CuPt2Se4 (P2/m) by r2SCAN+rVV10 → bulk modulus 91 GPa
BaIn2Sb4 (Pnma), temperature: 300 by DFT (PBEsol) → lattice thermal conductivity along c at 300 K by the Boltzmann equation in PBEsol 0.60 W/(m K) [expt.: thermal conductivity = 1.7 W/(m K) (polycrystal, 298 K, ingot sample, total, approximate)]
Cu2GeHgS3Se (Cm), temperature: 300 by hybrid DFT (HSE06) → lattice thermal conductivity along c at 300 K by the Boltzmann equation in HSE06 1.69 W/(m K)
PtSiSr(10-12) surface (P-6m2) by DFT (r2SCAN) → surface energy 0.98 J/m²
Ni3InGa2 (P6/mmm) by DFT (r2SCAN) → computed band gap 0.00 eV
N5Sc4Zr (I4/m) by DFT (r2SCAN) → logarithmic mean energy of the phonons that couple in r2SCAN 48.3 meV, product of λ and the phonons' mean square energy 728 meV²
O8Sr3Ta2(11-20) surface (R-3m) by DFT (r2SCAN) → surface energy 0.77 J/m²
barium tetragermanate-type BaO9Si4 (P321) by Boltzmann equation in r2SCAN → share of the lattice thermal conductivity that is tunnelling between modes at 300 K by the Boltzmann equation in r2SCAN 10.00 %, mean width of the phonons, as a share of their frequency, in r2SCAN at 300 K 0.8 %